Simulation summary

Compound  Case  Method  Remark  E_B(N 1s) (adsorbate-free surface E_vac = 0, calibrated to one experimental line) [eV]
fluorinated monoclinic HfO2(-111) surface (18.3 F/nm²)  N atom (bonded to 2 C and Ta; N-C 1.45 Å, N-Ta 2.04 Å) of intact adsorbed Ta(NMe2)5, coverage 0.76 × 10¹⁴ cm⁻²  PBEsol ΔSCF on r²SCAN+rVV10 geometries  its lab check passed, but had no case like this; the surface is metastable, as it has a lower form; a bond of the surface opens  405.96